Calculations on a Sb-for-W substitution in Mo2Te8VW [P-6m2] (1-in-4 replacement) with vdW-DF2 (remark: doubtful: it includes the strain energy of another functional's geometry) yield a ΔE_sub of 2.0 eV.
With hybrid DFT (HSE06), we obtain for Cr substituting for Sn in Ta3Sn [Pm-3n] (1 in 8) a ΔE_sub of 1.9 eV.